Simulation summary

| crystal | space group | system | theory | result |
|---|---|---|---|---|
| TaMo2S6 | C2/m, monoclinic | - | HSE06 | theoretical band gap 0.0 eV |
| TaNbN2 | Imm2 | -1% biaxial strain in the (001) plane | LDA | theoretical minimum direct band gap 0.722 eV |